tetragonal Al4P2AsSb (I-4) by DFT (PBEsol) → volume 23.0 Å³/atom
monoclinic Ni2PtPdGe4 (Pm), 2 + 2 superlattice by DFT (PBE) → volume 15.2 Å³/atom
hexagonal W2ZrHfN4 (P-6m2), 2 + 2 superlattice by MACE-MPA-0 (machine-learned potential) → volume 11.0 Å³/atom
trigonal InGaNAs (P3m1) by DFT (PBE) → volume 19.7 Å³/atom